Simulation summary

Crystal  Symmetry  Case  Theory  Remark  Distance between the Nb-N neighbours that the load stretches most (at 0% tensile strain) [Å]  Distance between the Nb-N neighbours that the load stretches most (at 1.2% tensile strain) [Å]  Distance between the Nb-N neighbours that the load stretches most (at 3% tensile strain) [Å]  Distance between the Nb-N neighbours that the load stretches most (at 6% tensile strain) [Å]  Distance between the Nb-N neighbours that the load stretches most (at 9% tensile strain) [Å]  Distance between the Nb-N neighbours that the load stretches most (at 12% tensile strain) [Å]
NbN (niobium nitride)  Fm-3m  uniaxial deformation normal to the (111) planes, Poisson effect suppressed  DFT (r2SCAN)  in r2SCAN the structure is unstable, or nearly so, even before it's strained  2.206  2.214  2.228  2.251  2.274  2.297